Cu$_{4}$AlS$_{4}$ [I-42m] by r2SCAN -> lightness (L*) 48, color coordinate a* -3, CIELAB b* -10, CIELAB chroma 10
LaHfPd$_{4}$Al$_{2}$ [P-6m2] by r2SCAN -> lightness (L*) 67, color coordinate a* 9, CIELAB b* -6, CIELAB chroma 11
HfMoAl [Pnma] by r2SCAN -> lightness (L*) 78, color coordinate a* 0.00, CIELAB b* 5, CIELAB chroma 5
LaYRu [I4mm] by r²SCAN+rVV10 -> lightness (L*) 77, color coordinate a* 1, CIELAB b* 1, CIELAB chroma 2
Ti$_{3}$Ru$_{2}$Au [P4/mmm] by r2SCAN -> lightness (L*) 78, color coordinate a* 3, CIELAB b* -1, CIELAB chroma 3
CaPd$_{4}$ [I4/m] by r2SCAN -> lightness (L*) 79, color coordinate a* -1, CIELAB b* 2, CIELAB chroma 2
γ-MgAgSb by r²SCAN+rVV10 -> lightness (L*) 72, color coordinate a* 1, CIELAB b* -8, CIELAB chroma 8
La$_{6}$As$_{2}$SeS$_{3}$ [C2/m] by r²SCAN+rVV10 -> lightness (L*) 48, color coordinate a* -12, CIELAB b* -14, CIELAB chroma 19
CaAg$_{10}$Zn$_{2}$ [Fmmm] by r2SCAN -> lightness (L*) 94, color coordinate a* 0.00, CIELAB b* 3, CIELAB chroma 3
Ba2Pd6InSi [R-3m] by r2SCAN -> lightness (L*) 77, color coordinate a* 0.00, CIELAB b* 0.00, CIELAB chroma 0.00
Y$_{6}$Zn$_{2}$Ga [Immm] by r2SCAN -> lightness (L*) 79, color coordinate a* 3, CIELAB b* 5, CIELAB chroma 6
NiCu$_{3}$Zn$_{2}$ [C2/m] by r2SCAN -> lightness (L*) 85, color coordinate a* 0.00, CIELAB b* 8, CIELAB chroma 8
HfFeRh$_{4}$Zn$_{2}$ [P4/mmm] by r2SCAN -> lightness (L*) 78, color coordinate a* 2, CIELAB b* -2, CIELAB chroma 3
Sc2ZrNiIr2Al3 [Amm2] by r2SCAN -> lightness (L*) 79, color coordinate a* -2, CIELAB b* -1, CIELAB chroma 2
Mg$_{3}$Rh$_{2}$Cd$_{3}$ [P-62m] by r2SCAN -> lightness (L*) 83, color coordinate a* 1, CIELAB b* 6, CIELAB chroma 6
SrCa$_{2}$Cu$_{2}$ [Cmc2$_{1}$] by r²SCAN+rVV10 -> lightness (L*) 86, color coordinate a* -1, CIELAB b* 9, CIELAB chroma 9
LaPt [Cmcm] by r2SCAN -> lightness (L*) 71, color coordinate a* 1, CIELAB b* -5, CIELAB chroma 5
Pd$_{2}$Cu$_{3}$Au$_{3}$ [Immm] by r2SCAN -> lightness (L*) 83, color coordinate a* 0.00, CIELAB b* 7, CIELAB chroma 7
Nb$_{2}$Co$_{2}$Ir [P4/mbm] by r2SCAN -> lightness (L*) 79, color coordinate a* 1, CIELAB b* -1, CIELAB chroma 2
RuIr$_{2}$Ga$_{4}$ [I4/mmm] by r2SCAN -> lightness (L*) 82, color coordinate a* -3, CIELAB b* 3, CIELAB chroma 5
Ca$_{3}$Pd$_{7}$P$_{2}$ [Cmmm] by r2SCAN -> lightness (L*) 79, color coordinate a* -2, CIELAB b* 7, CIELAB chroma 7
Cu$_{4}$ZnIn [F-43m] by r2SCAN -> lightness (L*) 85, color coordinate a* 3, CIELAB b* -1, CIELAB chroma 3
Ba$_{3}$Ca$_{2}$Au$_{4}$ [C2/m] by r2SCAN -> lightness (L*) 82, color coordinate a* -6, CIELAB b* 32, CIELAB chroma 33
TiTa$_{2}$Nb$_{6}$ [C2/m] by r2SCAN -> lightness (L*) 76, color coordinate a* 4, CIELAB b* -2, CIELAB chroma 4
Ta$_{2}$Cr$_{3}$Co [R-3m] by r2SCAN -> lightness (L*) 83, color coordinate a* 0.00, CIELAB b* 2, CIELAB chroma 2
Y4Ir3 [R-3m] by r2SCAN -> lightness (L*) 78, color coordinate a* 0.00, CIELAB b* 13, CIELAB chroma 13
ZrCrB [P4/nmm] by r2SCAN -> lightness (L*) 81, color coordinate a* 3, CIELAB b* 5, CIELAB chroma 5
InF [Pnma] by r²SCAN+rVV10 -> lightness (L*) 62, color coordinate a* 1, CIELAB b* -6, CIELAB chroma 6
Au$_{2}$SiSb [R-3m] by r2SCAN -> lightness (L*) 92, color coordinate a* 0.00, CIELAB b* 0.00, CIELAB chroma 0.00
tetragonal lanthanum nickel platinum nitride La2NiPtN [No. 123] by r2SCAN -> lightness (L*) 74, color coordinate a* -1, CIELAB b* 6, CIELAB chroma 6
Ca$_{4}$Cu$_{2}$Ga$_{3}$ [C2/m] by r2SCAN -> lightness (L*) 83, color coordinate a* -1, CIELAB b* 11, CIELAB chroma 11
Lu$_{7}$Te [Cmcm] by r2SCAN -> lightness (L*) 75, color coordinate a* 2, CIELAB b* 0.00, CIELAB chroma 2